compound & symmetry & functional & remark & result \\
\hline
P-31m BaSb$_{2}$O$_{6}$(11-20) covered by Fm-3m TiN(100) & - & r2SCAN+rVV10 & - & shortest film–substrate distance 1.72 Å; interface dipole potential step ΔV -2.10 eV \\
monolayer WSi$_{2}$N$_{4}$ in contact with Cu(100) & - & r2SCAN+rVV10 & - & W$_{ad}$ (unrelaxed) 0.495 J/m2; vertical separation d$_{z}$ at the interface 2.88 Å; contact work function 4.60 eV; VL shift on addition of the two-dimensional layer -1.05 eV \\
YHf$_{8}$Al$_{3}$ & No. 123 & r2SCAN & - & density 10.64 g cm⁻³; energy relative to competing phases 69 meV/atom; cohesive energy of the solid 5.67 eV/atom; density of states at the Fermi energy 0.93 per eV per atom \\
a-La$_{0.6}$Zr$_{0.4}$O$_{1.24}$N$_{0.31}$/4H-SiC & - & r2SCAN with hybrid band edges & a learned potential made the glass & valence band discontinuity ΔE$_{v}$ (positive if higher in the semiconductor) 0.741 eV \\